Compound; Symmetry; System; Functional; Result
In2AlN3; P3m1; -; PBEsol+D3(BJ); theoretical E_g^dir 0.291 eV
Sc4As3S; Cmmm, No. 65; -; HSE06 hybrid DFT; lowest q = 0 optical phonon frequency ν_opt (minus sign if imaginary) 113.7 1/cm
LaYSb2B2N2; P4mm, No. 99; -; revTPSS; heat of formation -0.43 eV per atom
RbIrF6; R-3m, No. 166; -; DFT (PBEsol); highest spin magnetic moment among all atomic sites 0.992 μB
Cs2K2ZnP2; R-3m, No. 166; -; SevenNet-0 (machine-learned potential); "G_Hill 4.99 GPa; E_VRH 13.22 GPa; single-crystal elastic constant C11 17.68 GPa; single-crystal elastic constant C12 9.69 GPa; single-crystal elastic constant C13 6.78 GPa; single-crystal elastic constant C33 34.58 GPa"
Cs5K3S2Se2; Cm; -; DD-RSH-CAM; theoretical bandgap 4.00 eV
Zr2ZnAl3; R-3m, No. 166; -; DFT (PBEsol); heat of formation -0.53 eV per atom
WPtCu; P-6m2, No. 187; constrained to the NbPtCu lattice; HSE06 hybrid DFT; theoretical bandgap 0.00 eV